According to RPBE//rev-vdW-DF2, the reaction CF3C(O)2CHC(O)CF(O)O* → CF3C(O)2CHC(O)CFO* + O* on Cu(111) (remark: not checked against measurements) has a ΔE_rxn (species adsorbed separately) of -0.89 eV.
According to PBE0-D3(BJ)//ωB97X-D3(BJ), the gas-phase electron-impact dissociative ionization e + SiFBr₂ → SiFBr⁺ + Br + 2e (remark: not checked against measurements) has a thermochemical threshold Eth(0 K) of 11.98 eV.
At the RPBE-D3//r²SCAN+rVV10 level, Zr(NEtMe)4 adsorbed on amorphous InGaZnO4 with 6.9 OH per nm² (coverage 0.43 per nm², intact) (remark: not checked against measurements; one small patch, and a learned potential made the glass; the surface is metastable, as it has a lower form; at best metastable, as a reacted form is lower in r2SCAN+rVV10) shows an adsorption energy E_ads (negative = exothermic) of -1.89 eV.
According to transition-state theory on HSE06-D3(BJ)//r²SCAN+rVV10, the reaction nPrCOOH → C4H7O2* + H* (by O-H scission, opening one of the surface's Si-N bonds; nPrCOOH = butanoic acid) on a-Si₃N₄ with an areal density of 4.3 per nm² for NH₂ and 4.3 per nm² for NH (1.16 nm² cell, gas at 10 Pa) (remark: r2SCAN+rVV10 missed its lab check on sticking probabilities; its edge-sharing tetrahedra may be unusually reactive; one patch of a glass that a learned potential made; the slab has a lower form; with estimated vibrations) has a log10 of the surface reaction rate constant relative to the adsorbed state, k in s⁻¹, T = 250 °C of 8.3.
According to a collision-limit estimate on ωB97M-V//PBE0-D3(BJ), the gas-phase reaction GeMe3(NMe2) → GeMe3 + NMe2 (remark: not checked against measurements) has a log10 of the upper-bound first-order rate constant (s⁻¹) in the high-pressure limit at 200 °C of -15.1, a log10 of the upper-bound first-order rate constant (s⁻¹) in the high-pressure limit at 300 °C of -9.1 and a log10 of the upper-bound first-order rate constant (s⁻¹) in the high-pressure limit at 400 °C of -4.9.
At the HSE06 on r²SCAN geometries level, amorphous In-Ga-Zn oxide (In:Ga:Zn = 1:1:2) (defect-free) (remark: such values missed their lab check; a learned potential made the glass) shows a mean absolute C_Q(¹⁷O), avg. of 6 quenched samples of 3.66 MHz, a ¹⁷O ⟨abs(C_Q)⟩ (min over 6 quenched cells) of 3.43 MHz, a ¹⁷O ⟨abs(C_Q)⟩ (max over 6 quenched cells) of 3.82 MHz, a scatter (1σ) of the mean size of the quadrupole coupling C_Q of ¹⁷O (over 6 quenched samples) of 0.13 MHz, a mean size of the quadrupole coupling C_Q of ⁶⁷Zn (mean over 6 quenched samples) of 22.7 MHz and a mean size of the quadrupole coupling C_Q of ⁶⁷Zn (lowest of 6 quenched samples) of 20.7 MHz.
According to LDA on PBEsol geometries, randomly placed interstitial O atoms in WSi2 (I4/mmm) (5.8 per 100 lattice sites) has a density of states at the Fermi level of 0.12 states/(eV atom).
According to RPBE, F at the coherent interface of W(001) with TiN(001) (one solute atom per 0.80 nm², matched at 1:1 surface cells, rotated by 0°, TiN strained by 5.9% and 5.9%) (remark: not checked against measurements; an idealized interface, with no sites tried inside the TiN; a lower, rearranged form isn't counted) has a ΔE_seg for the most stable segregation site, bulk W substitutional reference (negative = attractive) of -1.83 eV.
According to LC-ωPBE-D3(BJ)/SMD//B3LYP-D4, the Si–H hydrolysis step for Si(SiH₃)₃-H in water, facilitated by H₃PO₄ (silicon cluster model) (3 further explicit waters, etchant at 1 mol/L, direct path with no adduct) (remark: this method missed its lab check) has a Gibbs free energy barrier at 25 °C (largest rise from the reactants or any preceding minimum) of 144.3 kJ/mol and a decadic logarithm of the Eyring–Polanyi rate per bond in s⁻¹ at 25 °C with etchant at 1 mol dm⁻³ of -12.5.
According to rev-vdW-DF2, the Au adatom on free-standing monolayer GeSe (puckered) (remark: not checked against measurements) has a neutral-state formation energy with face-centred cubic gold as the reference phase of 1.76 eV.
According to optB88-vdW//rev-vdW-DF2, HCl adsorbed on the Al/Ni termination of NiAl(110) (remark: the same calculation in rev-vdW-DF2 missed its lab check on binding energies) has a Gibbs adsorption energy within the harmonic approximation at 200 °C and 10 Pa of 0.67 eV, a Gibbs adsorption energy within the harmonic approximation at 300 °C and 10 Pa of 0.86 eV and a Gibbs adsorption energy within the harmonic approximation at 400 °C and 10 Pa of 1.04 eV.
According to r²SCAN+rVV10, the etch step *WF4 + *F → WF5(g) (the W is an adatom, and takes F from the terrace) on W(110) with 3.5×10¹⁴ F/cm² on its terrace (1.13 nm² cell) (remark: the open-shell product is less sure; the reference surface isn't in its lowest form; the surface rearranged as it relaxed) has a ZPE correction to the reaction energy toward the non-interacting products of -0.03 eV.
According to hybrid DFT (HSE06), a V_O defect in the TaN(001)–a-HfO₂–TaN(001) sandwich (2.1 Å from the electrode's outer plane at interface 1, at a site bonded to 3 Hf + 1 Ta, 8.0×10¹³ per cm²) (remark: one site in one model; not checked against measurements) has a formation energy at the metal gate Fermi level, chemical potential from O₂ molecules of 6.15 eV, a gettering energy of this site's O into interior interstitial sites of the electrode (negative = favorable) of 5.62 eV, an energy cost of moving oxygen from this site into an existing nitrogen vacancy in the electrode (negative when favourable) of 4.61 eV and a reaction energy for moving this site's oxygen atom to the nearer interface (negative = exothermic) of 1.11 eV.
At the scalar-relativistic ωB97M-V level, the As–Ta pair (neutral atoms, isolated) (lowest electronic state found, relative to the separate atoms) (remark: not checked against measurements; lacks spin-orbit coupling, which matters here) shows a potential energy of interaction with the atoms 1.6 Å apart of 10.65 eV, a potential energy of interaction with the atoms 1.8 Å apart of 1.342 eV, a potential energy of interaction with the atoms 2 Å apart of -2.222 eV and a potential energy of interaction with the atoms 2.2 Å apart of -3.009 eV.
At the r²SCAN-D4//ωB97X-D3(BJ) level, the gas-phase dissociative electron attachment e⁻ + GeMe(SiH3) → GeMe + SiH3⁻ (remark: not checked against measurements) shows a thermochemical threshold Eth(0 K) of 0.99 eV.
According to r²SCAN+rVV10, adsorbed COS on alpha-quartz SiO₂(0001), 9.7 geminal SiOH/nm² (coverage 0.70 per nm², intact) (remark: this method missed its lab check) has an adsorption energy E_ads (negative = exothermic) of -0.26 eV.
According to HSE06 on r²SCAN geometries, the 36 Ga atoms in amorphous In-Ga-Zn oxide (In:Ga:Zn = 1:3:2) (defect-free, quenched sample 2) (remark: such values missed their lab check; a learned potential made the glass) has a mean absolute ⁷¹Ga NQCC (C_Q) over all Ga nuclei of 16.7 MHz, an average magnitude of C_Q(⁷¹Ga) for the 31 Ga atoms bonded to 4 O of 15.7 MHz and an average magnitude of C_Q(⁷¹Ga) for the 5 Ga atoms bonded to 5 O of 23.1 MHz.
According to r²SCAN+rVV10//rev-vdW-DF2, NH₂ on CH₂CHCH₂/Rh(111) at a precoverage of 3.0 CH₂CHCH₂/nm² (1.01 nm² cell) (remark: the same calculation in rev-vdW-DF2 missed its lab check on clean surfaces; the slab's lower magnetic state isn't used) has a formation energy referenced to gas-phase NH₃ and H₂ of -0.38 eV and a shift in adsorption energy vs. the clean surface (positive if weaker) of 0.20 eV.
At the LDA + Kubo-Greenwood on PBEsol geometries level, H atoms dispersed at random in the lattice interstices of nickel disilicide (Fm-3m) (12.1 per 100 lattice sites, atoms at rest, averaged over directions) (remark: not checked against measurements; over 15% unsure, as the sampled cells differ; many defects may have changed form on relaxing; not fully relaxed) shows a ρ0 of 38.7 μΩ-cm and a ρ_res/c (c = defect concentration) of 3.2 μΩ cm per % of sites.
At the r²SCAN+rVV10 level, a N monomer on bare GaN(10-10) (remark: not checked against measurements; the adatom is metastable, as it's lower once it enters or rearranges the surface) shows an adatom adsorption energy E_ads (gas-phase atom as zero, negative if bound) of -2.281 eV.
At the RPBE//rev-vdW-DF2 level, the reaction Ru(PhEt)(chd)* → Ru(chd)* + PhEt* on Ru(0001) precovered with 7.5 NH per nm² (1.59 nm² cell, PhEt: ethylbenzene, chd: 1,3-cyclohexadiene) (remark: DFT didn't follow the whole path) shows an apparent activation energy relative to the gas-phase reactant of 2.57 eV.
At the r²SCAN+rVV10//rev-vdW-DF2 level, the surface reaction Mo(NH)Cl₃(ads) → Mo(HCl)NCl₂(ads) on Mo/N-terminated β-Mo₂N(001) (remark: the same calculation in rev-vdW-DF2 missed its lab check; the program warned about an electronic state; no saddle was found on the path) shows a forward barrier on the proposed reaction coordinate, measured from the adsorbed reactant of 2.30 eV.
At the DFT (r2SCAN) level, Ru vacancy hopping in RuTi (Pm-3m) (self-diffusion) shows a defect relaxation volume in the ground state of -3.6 Å³ and a saddle-point relaxation volume of 1.5 Å³.
According to PW6B95-D3(BJ)//ωB97X-D3(BJ), the post-reaction complex of the ligand exchange AlH(CH₃)₂ + Zn(C₂H₅)₂ → AlH(C₂H₅)(CH₃) + Zn(C₂H₅)(CH₃) in the gas phase (singlet) (remark: not checked against measurements) has a 298 K enthalpy referenced to the isolated reactants of -91.5 kJ/mol.